Simulation summary

At the r²SCAN level, KSc4As3Te2 (space group R-3m) shows a magnetization M of 0.00 μB/atom.
At the r²SCAN level, PbNb8O21 (space group P2/c) shows a magnetization M of 0.00 μB/atom.
According to r²SCAN+rVV10, NaRhSeS (space group R3m) has a magnetization M of 0.00 μB/atom.
According to HSEsol, KLi2NbS4 (space group I-42m) has a magnetization M of 0.00 μB/atom.
At the r²SCAN level, V5NiRh2 (space group P-4m2) shows a magnetization M of 0.27 μB/atom.
At the r²SCAN+D4 level, GaAl2Se3 (space group C2/c) shows a magnetization M of 0.00 μB/atom.
At the r²SCAN level, Na2MgO2 (space group Immm) shows a magnetization M of 0.00 μB/atom.
At the HSE level, RbCu2NbSe2S2 (space group Ama2) shows a magnetization M of 0.00 μB/atom.
At the r²SCAN level, Sc9Hf8Co15 (space group Fm-3m) shows a magnetization M of 0.28 μB/atom.
According to r²SCAN, Ni7Ti9O24 (space group R3) (remark: the magnetic order is undecided) has a magnetization M of 0.30 μB/atom.
According to r²SCAN, Zr2NS (space group P63/mmc) has a magnetization M of 0.00 μB/atom.
At the r²SCAN level, Ti2FePd (space group Fm-3m) shows a magnetization M of 0.03 μB/atom.